Simulation summary

When a slab model of the tetragonal Hf0.5Zr0.5O2 (101) surface (P42/nmc, free-standing, 5 cation layers) (Miller indices referred to a 3.6 × 3.6 × 5.2 Å cell, alternating Hf and Zr planes, 2×1 supercell, clean surfaces) is calculated with PBEsol on r2SCAN+rVV10 geometries (remark: not checked against measurements), the surface energy per unit area (mean of both faces) is 1.22 J m-2, the relative energy with the bulk monoclinic (P21/c) phase set to zero is 448.8 meV per cation, the total energy of the corresponding bulk phase relative to the bulk m-phase (P21/c) is 106.6 meV per cation and the abs. face-to-face vacuum-level offset is 0.02 eV.